Computed values

Compound	Symmetry	Method	Calculated band gap [eV]
rhombohedral CdZn6O7	R3m	DD-r2SCANH	2.12